First-principles data

[rev-vdW-DF2//r2SCAN+rVV10] NO adsorbate on the (010) face of fluorinated β-Ga₂O₃, 2.9 terminal F/nm² and 8.7 bridging F/nm², coverage 0.73 × 10¹⁴ cm⁻², molecular state (remark: not checked against measurements; the surface is metastable, as it has a lower form): electronic adsorption energy ΔE_ads, exothermic negative = -0.65 eV
[HSE06-D3//r2SCAN+rVV10] SiH₂Cl₂ on the pristine SrO-terminated (001) surface of tetragonal SrTiO₃, coverage 0.83 × 10¹⁴ cm⁻², molecular state (remark: not checked against measurements; the real surface's reconstruction is left out; a bond of the surface opens): electronic adsorption energy ΔE_ads, exothermic negative = -3.35 eV
[RPBE//rev-vdW-DF2] CO2 adsorbed on Al/Co-terminated CoAl(110) precovered with 6.6 CO per nm², 0.91 nm² cell (remark: the same calculation in rev-vdW-DF2 missed its lab check on clean surfaces; the layer rearranges into a higher form than its reference, and a lower one may exist): adsorbate binding energy (negative = attractive) = 0.47 eV, change in adsorption energy relative to the clean surface (positive = weaker binding) = 0.46 eV
[r2SCAN+rVV10//rev-vdW-DF2] Rh(CH₂CHCH₂)(CO)₂ on NH-precovered Rh(111) (6.0 NH/nm²), slab cell with a surface area of 1.01 nm² (remark: the same calculation in rev-vdW-DF2 missed its lab check on clean surfaces; the layer rearranges into a higher form than its reference, and a lower one may exist; the slab's lower magnetic state isn't used): adsorbate binding energy (negative = attractive) = -2.85 eV, change in adsorption energy relative to the clean surface (positive = weaker binding) = 0.93 eV
[RPBE//rev-vdW-DF2] HCHO on CH₂CHCH₂-precovered Ru(0001) (2.9 CH₂CHCH₂/nm²), slab cell with a surface area of 1.02 nm² (remark: the same calculation in rev-vdW-DF2 missed its lab check on clean surfaces): adsorbate binding energy (negative = attractive) = -0.42 eV, change in adsorption energy relative to the clean surface (positive = weaker binding) = 0.17 eV
[r2SCAN+rVV10] NH₂ on GaAs(100)-(2×2) whose outermost layer consists of As-S pairs, coverage 0.78 × 10¹⁴ cm⁻², molecular state (remark: not checked against measurements; a bond of the surface opens): electronic adsorption energy ΔE_ads, exothermic negative = -1.81 eV
[r2SCAN+rVV10] Si(OEt)4 adsorbed on bare monoclinic HfO2(001), coverage 0.95 × 10¹⁴ cm⁻², molecular state (remark: not checked against measurements; partly dissociated, with a bond stretched by over 18%; the surface is metastable, as it has a lower form; at best metastable, as a reacted form is lower in r2SCAN+rVV10): electronic adsorption energy ΔE_ads, exothermic negative = -3.65 eV
[HSE06-D3//r2SCAN+rVV10] CO/fluorinated MgO(111), 13.1 nm⁻² bridging F, coverage 1.09 × 10¹⁴ cm⁻², molecular state (remark: not checked against measurements): electronic adsorption energy ΔE_ads, exothermic negative = -0.15 eV
[optB88-vdW//rev-vdW-DF2] N2O adsorbed on Mo(110) precovered with 2.3 (Cp) per nm², 1.75 nm² cell (remark: the same calculation in rev-vdW-DF2 missed its lab check on clean surfaces; an adsorbed state may be short-lived; it may split as it lands): adsorbate binding energy (negative = attractive) = -3.34 eV
[r2SCAN+rVV10//rev-vdW-DF2] TiCpCl3 adsorbed on Al-terminated γ-TiAl(110) precovered with 17.5 Al per nm², slab cell with a surface area of 1.37 nm² (remark: the same calculation in rev-vdW-DF2 missed its lab check on clean surfaces; the energy of spin polarization is rev-vdW-DF2's; an adsorbed state may be short-lived; the slab's lower magnetic state isn't used): adsorbate binding energy (negative = attractive) = -1.28 eV
[optB88-vdW//rev-vdW-DF2] atomic Br adsorbed on Si-terminated Mo₃Si(110) precovered with 14.8 Si per nm², slab cell with a surface area of 1.35 nm² (remark: the same calculation in rev-vdW-DF2 missed its lab check on clean surfaces; the surface itself rearranges; the layer has a lower arrangement that the search missed): adsorbate binding energy (negative = attractive) = -2.97 eV, change in adsorption energy relative to the clean surface (positive = weaker binding) = -0.04 eV
[RPBE//rev-vdW-DF2] Ir(acac)3 adsorbed on Ir(111) precovered with 3.1 C2H5 per nm², 1.61 nm² cell, acac: acetylacetonate (remark: the same calculation in rev-vdW-DF2 missed its lab check on clean surfaces): adsorbate binding energy (negative = attractive) = 3.05 eV, change in adsorption energy relative to the clean surface (positive = weaker binding) = 1.53 eV
[HSE06-D3//r2SCAN+rVV10] TaCl₅/GaN(10-10), clean surface, coverage 1.01 × 10¹⁴ cm⁻², molecular state (remark: not checked against measurements; partly dissociated, with a bond stretched by over 18%): electronic adsorption energy ΔE_ads, exothermic negative = -4.79 eV
[RPBE//rev-vdW-DF2] atomically adsorbed chlorine on N(CH₃)₂-covered NbSi₂(10-12) (Si-terminated, initial N(CH₃)₂ coverage 3.9/nm²), slab cell with a surface area of 1.53 nm² (remark: the same calculation in rev-vdW-DF2 missed its lab check on clean surfaces; the surface itself rearranges): adsorbate binding energy (negative = attractive) = -2.77 eV, change in adsorption energy relative to the clean surface (positive = weaker binding) = 0.46 eV
[r2SCAN+rVV10] SiH₂Cl₂ adsorbed on Cu(100) with 0.5 ML Cl in fourfold hollow sites, c(2×2), coverage 0.99 × 10¹⁴ cm⁻², molecular state (remark: not checked against measurements): electronic adsorption energy ΔE_ads, exothermic negative = -0.32 eV
[rev-vdW-DF2] NiCp(NO) adsorbed on Al/Ni-terminated NiAl(110) precovered with 3.0 (Cp) per nm², slab cell with a surface area of 1.64 nm² (remark: this method missed its lab check on clean surfaces): adsorbate binding energy (negative = attractive) = -1.58 eV